CsCl-type LiPb by r2SCAN+rVV10 => net moment 0.00 μB per atom
potassium zirconium selenide (KZr$_3$Se$_4$) [P$\bar{6}$m2] by r2SCAN => net moment 0.06 μB per atom
Be4GaSbTe4 [Imm2] by r2SCAN+rVV10 => net moment 0.00 μB per atom
dysprosium scandium niobium oxide (Dy$_2$ScNbO$_7$) [Imma] by r2SCAN (remark: 4f moments left out) => net moment 0.00 μB per atom
aluminum niobium rhenium oxide (Al$_2$Nb$_2$Re$_2$O$_{15}$) [R$\bar{3}$m] by r2SCAN => net moment 0.00 μB per atom
Ba$_5$Al$_4$Si$_4$H$_6$ [R3m] by r2SCAN+rVV10 => net moment 0.00 μB per atom
magnesium tin iodide (MgSnI$_4$) [P2/c] by r2SCAN+rVV10 => net moment 0.00 μB per atom
Ba-Sr-Pd-Bi compound BaSrPdBi [F$\bar{4}$3m] by r2SCAN+rVV10 => net moment 0.00 μB per atom